free-standing GeO₂(101) thin film (rutile, P42/mnm, 6 cation layers), 2×1 cell, with 5 HF taken up on each face per 46 Å² cell; r²SCAN+rVV10 (remark: not checked against measurements; some molecules are loosely bound and turn easily; sensitive to the arrangement of H); average Bader charge q(OH) at sites with 2 nearest-neighbour cations on the face of higher vacuum level -0.60 e